First-principles data

CrB-type ScSi, uniaxial strain ε = -2% along [010]; CHGNet 0.3.0 (machine-learned potential); softest optical mode frequency at q = 0 (negative if unstable) 58.96 cm⁻¹
tetragonal ordered Mo2Si0.25Ge0.75 [P422]; r2SCAN meta-GGA; near-Fermi-level density of states (DOS, window half-width ≈ 0.4 eV) 0.764 states/eV per atom